underdense amorphous InGaZnO₄ of density 5.53 g/cm³, O atom (bonded to 1 In, 1 Ga and 1 Zn; 3.54 Å from the defect) at interstitial H (charge +1; as a hydroxyl; nearest metals Zn at 2.5 Å, Ga at 2.5 Å, Zn at 2.5 Å, Ga at 2.7 Å and Zn at 3.0 Å) / HSE06 on r²SCAN geometries (remark: such values missed their lab check; a learned potential made the glass) / ¹⁷O C_Q 5.67 MHz